hydroxylated α-Al2O3(0001), with 15.3 bridging OH per nm², band of the O-H stretch of hydrogen-bonded OH bonded to two Al and Ru (the higher in wavenumber of 2 such; one mode per cell) at the reacting site after the step O-H* + RuCp2 → O-Ru(C5H5)* + CpH, 1.4 nm² cell / DFT-PBEsol (remark: not checked against measurements; the product may have lower forms) / infrared band strength per cell for out-of-plane polarisation 9.5 km/mol
amorphous InGaZnO_x (In/Ga/Zn molar ratio 2/1/3), O atom (bonded to 1 In, 1 Ga and 2 Zn; 2.64 Å from the defect) at an O vacancy holding one H (charge -1; as H on metal; the missing O was bonded to 2 In and 1 Ga; nearest metals In at 1.9 Å, Ga at 1.9 Å, In at 2.4 Å, Zn at 2.6 Å and Zn at 3.3 Å) / DFT-r2SCAN (remark: not checked against measurements; a learned potential made the glass; it may ionize in a larger cell; metals trap two of the electrons, and in HSE06 such forms are almost never as stable as charge +1; without the cell's charged background, about 0.2 eV higher per unit of positive charge; with the core hole its sign may differ) / initial-state O 1s core-level binding energy shift relative to the O average in the defect-free film -0.25 eV / ΔEB(O 1s, initial state) with respect to the same site in the defect-free cell 0.11 eV
C (Fd-3m), N on C's site next to S on C's site, charge 0, spin 1/2, about Cs symmetry, nucleus: C with 4 C at 1.53 to 1.58 Å, 2.95 Å from the atom with the most spin, mean of 2 alike / DD-PBE0 on HSE06 geometries (remark: this charge is never the stable one) / isotropic ¹³C hyperfine coupling constant 51.0 MHz / dipolar ¹³C hyperfine coupling constant T (A∥ = a_iso + 2T) 0.86 MHz / net unpaired spin inside the atomic Voronoi polyhedron 0.012 electrons
4H-carborundum (P63mc, No. 186), phosphorus–beryllium complex (P_{C}–Be_{Si}), 4H polytype, charge +1, on the Si site with 4 C at 1.89 to 1.90 Å and the C site with 4 Si at 1.89 Å, atom: Si with 3 C at 1.85 to 1.88 Å and 1 P at 2.19 Å, 2.2 Å from the defect / DFT-r2SCAN (remark: the ground state's spin is unsure) / ground-state q_Bader(Si) 2.64 e / Δq_Bader(Si) relative to the pristine bulk -0.09 e
a single W adatom on Ta(110) with Ag in a quarter of its top layer / r2SCAN+rVV10 (remark: this method missed its lab check on metal adatoms; the added element's arrangement is assumed) / ΔE_ads from the free atom (negative = exothermic) -5.795 eV
C2H6 adsorbed on GaN(0001), with NH2 on three in four of the top Ga atoms and NH3 on the rest, coverage 0.95 per nm², intact / rev-vdW-DF2//r2SCAN+rVV10 (remark: not checked against measurements; the slab has an unscreened polarization field) / adsorption energy, defined as E(adsorbate/surface) − E(surface) − E(free adsorbate) -0.18 eV
α-cristobalite SiO2(101) with 4.9 single silanols per nm², Cl atom (in ClH3NSi; bonded to Si) of the adsorbed product of the step O-SiHCl2* + NH3 → O-SiHCl(NH2)* + HCl (earlier: SiHCl3 binds at O-H and loses Cl as HCl), coverage 0.61 per nm² / PBEsol ΔSCF on r2SCAN+rVV10 geometries (remark: not checked against measurements; the product may have lower forms) / ΔBE(Cl 2p3/2) vs. Cl bonded to Si in SiHCl3(g) -0.62 eV
P on Si's site with added H near the interface of pseudomorphic Si0.5Ge0.5 on Si(001), distance from interface 1 into the Si: 3.4 Å / TASK (remark: one site in one model; one charge is only metastable; the passivant doesn't stay bonded at the defect; its depth differs with its charge; the same calculation in HSE06 missed its lab check) / trap energy ET − EV for the +2/0 transition, with respect to the Si0.5Ge0.5 valence band -0.33 eV / trap energy ET − EV for the +1/0 transition, with respect to the Si0.5Ge0.5 valence band -0.40 eV
gaseous Te(OEt)2, name: diethoxotellurium / binary-encounter-Bethe (BEB) theory on G0W0 levels//ωB97X-D3(BJ) (remark: not checked against measurements) / E(σ_max) for electron-impact ionization 73 eV
1.3×10²¹ cm⁻³ O-doped SiC (polytype 4H, P63mc, Si-site dopant fraction 2.78%), periodic dopant array (neutral), hexagonal site, first shell 4 C, lattice not relaxed for doping (undoped r2SCAN), Cs point group at the site, without SOC / DFT-r2SCAN (remark: not checked against measurements; another form is close in energy, and other methods may prefer it) / magnetic moment per impurity atom 2 μB / local magnetic moment of O 0.14 μB / magnetic moment μNN on the neighbors of O 0.80 μB
HI* dissociation into H* and I* on CO-covered Ru(0001) (CO coverage 9.8 nm⁻²), surface cell area 1.02 nm² / r2SCAN+rVV10//rev-vdW-DF2 (remark: the same calculation in rev-vdW-DF2 missed its lab check on clean surfaces' barriers; any barrier to entering the layer is left out; the saddle is mainly another motion than the bond's breaking) / transition-state energy referenced to the vapour-phase reactant -0.74 eV
bare Ge(100) with asymmetric dimers in a p(2×2) arrangement, reaction SiH(NMe2)3 → SiH(NMe2)2* + NMe2* (dissociative adsorption), 1.28 nm² surface cell / r2SCAN+rVV10 / interatomic distance of the newly created Si-Ge bond in the reaction product 2.40 Å / interatomic distance of the newly created N-Ge bond in the reaction product 1.87 Å
hexagonal La2O3 (P-3m1), C on La's site, net spin 0 μB at charge +1 and 1 μB at charge 0 / HISS (remark: one charge is never the lowest (negative U); the host also self-traps holes; such values missed their lab check) / photoluminescence linewidth at 0 K for recombination of a valence-band hole with the defect in charge state 0 0.47 eV
Ni(CH2CHCH2)2* scission to Ni(CH2CHCH2)(CH2CCH2)* + H* over Ni-terminated δ-phase Ni2Si (100) (lattice axes b < a < c) carrying 8.6 preadsorbed SiCl per nm², surface cell area 1.05 nm² / harmonic transition-state theory on rev-vdW-DF2 (remark: this method missed its lab check on clean surfaces' barriers; the surface itself rearranges; the layer rearranges into a lower form than its reference; an adsorbed state may be short-lived; the layer has a lower arrangement that the search missed; the layer rearranges into a higher form than its reference, and a lower one may exist; the barrier may be too low, as DFT didn't follow the whole path) / log10 of the backward rate constant in site⁻¹ s⁻¹ at 300 °C and unit coverages -17.0
Si(GeH3)(OH)2-GeH3 + HO2⁻ reaction in aqueous solution (Si–Ge bond oxidation, SiGe cluster model), 2 additional explicit water molecules, 1 M etchant, stepwise oxidation / LC-ωPBE-D3(BJ)/SMD//B3LYP-D4 (remark: this method missed its lab check; the change with temperature is unreliable; rough, as its top isn't a saddle; ωB97M-V's barriers for Ge and SiGe are far above those from measured etch rates) / decadic logarithm of the Eyring–Polanyi rate per bond in s⁻¹ at 80 °C with etchant at 1 mol dm⁻³ 5.2
gas-phase ion-pair formation e⁻ + Sc(tBu)Cl2 → Sc(tBu)Cl⁺ + Cl⁻ + e⁻ / PBE0-D3(BJ)//ωB97X-D3(BJ) (remark: not checked against measurements) / reaction threshold energy from thermochemistry at 0 K 7.51 eV
clean (111) surface of iridium, band of the C-H stretch of CH3 bonded to O (the 2nd highest in wavenumber of 3 such; one mode per cell) at the reacting site before the step OMe* + H* → MeOH (earlier: MeOH dissociates at a bond to H), cell area 1.0 nm² / rev-vdW-DF2 (remark: such values missed their lab check in r2SCAN+rVV10) / harmonic vibrational frequency 2778 cm^-1
a-In-Zn-O (cation ratio In:Zn = 1:5), O atom (bonded to 1 In and 3 Zn; 3.89 Å from the defect) at interstitial H (charge +1; as a hydroxyl; nearest metals Zn at 2.2 Å, Zn at 2.3 Å, Zn at 2.4 Å, Zn at 2.5 Å and Zn at 2.6 Å) / LAK on r2SCAN geometries (remark: such values missed their lab check; a learned potential made the glass) / ¹⁷O quadrupolar coupling constant C_Q 2.27 MHz
Pca2₁ ZrO2 with 6.25% Er on cation sites, compensated by vacancies on 1.56% of O sites, in-plane cell vectors of the polar phase's (001) plane scaled by -2% biaxial strain, own orientation of lowest energy, one special quasi-random Zr30Er2O63 cell / HSE06 on r2SCAN+rVV10 geometries (remark: not checked against measurements; 4f levels left out) / highest occupied electronic level measured from that of the polar Pca2_1 film, with energies lined up at the anions -0.07 eV / CBM position referenced to the CBM of the polar Pca21 film, using anion alignment -0.05 eV
[Hf(C2O4)3(H2O)2]²⁻ anion in water, square antiprismatic, singlet, ligand bound by 6 carboxyl O; ligand, in any protonation state: oxalate / B3LYP-D4/C-PCM with no outer waters / minimum Hf–O_carboxyl bond distance 2.177 Å / maximum bond length d(Hf–O) to the ligand's carboxyl oxygen 2.207 Å / shortest Hf–O(water) distance 2.305 Å / longest Hf–water bond distance 2.318 Å
MgO (magnesia), titanium on the magnesium site, 1 × 10²⁰ cm⁻³ defects in the +1 charge state, 1 unpaired electron each, excluding scattering by free carriers / PBEsol (partly with r2SCAN force constants) + T-matrix and Boltzmann transport (remark: the same calculation in r2SCAN missed its lab check on dopants that give free carriers; leaves out scattering by the defect's spin or reorientation; sensitive to a small gap between the defect's levels) / lattice thermal conductivity κL at room temperature in the mass-only approximation for defect scattering 48.6 W m⁻¹ K⁻¹
gaseous SiCl2(SMe2), name: dichloro(dimethyl sulfide)silicon / G0W0@ωB97X-D3(BJ)//ωB97X-D3(BJ) / binding energy of occupied level 7 counted down from the HOMO, degenerate levels counted once 12.8 eV / binding energy of occupied level 8 counted down from the HOMO, degenerate levels counted once 13.4 eV / binding energy of occupied level 9 counted down from the HOMO, degenerate levels counted once 14.0 eV / binding energy of occupied level 10 counted down from the HOMO, degenerate levels counted once 15.4 eV / binding energy of occupied level 11 counted down from the HOMO, degenerate levels counted once 15.8 eV / binding energy of occupied level 12 counted down from the HOMO, degenerate levels counted once 15.8 eV
heterobilayer of ZrSSe over SnSe2, stacked AbC AcB, with atomic planes S, Zr, Se from the bottom up in the upper layer, site order bottom to top, uppercase = anion, coherently strained layers / rev-vdW-DF2 (remark: not checked against measurements) / calculated energy band gap 0.58 eV
ferroelectric orthorhombic hafnium dioxide, hydrogen–lanthanum complex (H_{i}–La_{Hf}), charge -2, C1 symmetry, local vibrational mode: the highest of 3 / DFT-r2SCAN / fractional contribution of the defect's hydrogen atom to the kinetic energy of the mode 0.98